First-principles data

When interstitial P diffusion in TiSi$_2$ (space group Fddd) (at rest P takes a site of Si and pushes that atom out, with a the shortest axis and c the longest) is calculated with PBEsol on rescaled r2SCAN geometries (remark: not checked against measurements; a lower, broken-up form of the interstitial isn't counted; an unconverged hop may be higher; the path seems to pass a lower site, so the real barrier is higher), the [100] migration barrier ΔE$_{mig}$ without zero-point vibrational energy (ZPVE) is 0.19 eV and the energy barrier for [100] diffusion with zero-point vibrational energy from r2SCAN is 0.18 eV.
We ran r2SCAN+rVV10 on rescaled r2SCAN geometries on interstitial B diffusion in RhSi (space group Pnma) (remark: not checked against measurements) and found that its [100] migration barrier ΔE$_{mig}$ without zero-point vibrational energy (ZPVE) is 0.94 eV and its energy barrier for [100] diffusion with zero-point vibrational energy from r2SCAN is 0.94 eV.